Computed values

| formula | symmetry | case | functional | result |
|---|---|---|---|---|
| BaMn2As2 | I4/mmm, no. 139 | - | r²SCAN | formation energy -0.99 eV per atom |
| SrCu2Si2 | I4/mmm | (102) surface | r²SCAN | surface energy γ 1.07 J m-2 |